Computed values

## In₂ScLaO₆ [R3̄], +0.8% uniaxial strain along [11-20]
r2SCAN results
mean ε_trans: -0.239 %